At the r2SCANh level, Sn16Mg16SbP31 (C2, #5) shows a calculated energy band gap of 2.14 eV.